DFT results

## CrV2S6 (P2/c)
r2SCAN+rVV10 results
electric field gradient V_zz at Cr: -2.97 ×10²¹ V/m²
(V_xx − V_yy)/V_zz at the Cr site: 0.98
absolute value of eQV_zz/h at the chromium nucleus: 10.8 MHz
highest Cr NQR frequency: 6.19 MHz
electric field gradient V_zz at V: -4.12 ×10²¹ V/m²
(V_xx − V_yy)/V_zz at the V site: 0.85